At the PBEsol+D3(BJ) level, Na2BiIO6 [Fm-3m] (remark: doubtful: it includes the strain energy of another functional's geometry) shows an enthalpy of formation of -1.00 eV atom⁻¹.
According to LDA, CaMgTl2Cl6 [R-3] (remark: doubtful: it includes the strain energy of another functional's geometry) has an enthalpy of formation of -1.82 eV atom⁻¹.
According to HSE06, GaTi3N2 [P63/mmc] (remark: doubtful: it includes the strain energy of another functional's geometry) has an enthalpy of formation of -1.47 eV atom⁻¹.
According to MACE-MPA-0 (machine-learned potential), WZn2MgAs4 [I-42m] has an enthalpy of formation of 0.01 eV atom⁻¹.
At the HSE06 level, InZnNiTi [F-43m] shows an enthalpy of formation of -0.22 eV atom⁻¹.
At the TPSS level, Ge5Sn3 [R3m] (remark: doubtful: it includes the strain energy of another functional's geometry) shows an enthalpy of formation of 0.04 eV atom⁻¹.
At the PBEsol level, Pb3GeO8 [R-3] shows an enthalpy of formation of -1.02 eV atom⁻¹.
At the r2SCAN level, GaBaAs [P3m1] shows an enthalpy of formation of -0.88 eV atom⁻¹.
At the HSE06 level, IrCu7 [P4/mmm] shows an enthalpy of formation of 0.07 eV atom⁻¹.
At the r2SCAN level, MnRb2GeS4 [I-42m] shows an enthalpy of formation of -1.10 eV atom⁻¹.
According to N12, Nb3AlC [Pm-3m] has an enthalpy of formation of -0.28 eV atom⁻¹.
According to r2SCAN, Mo3Ta2Ti [P4/mmm] has an enthalpy of formation of -0.13 eV atom⁻¹.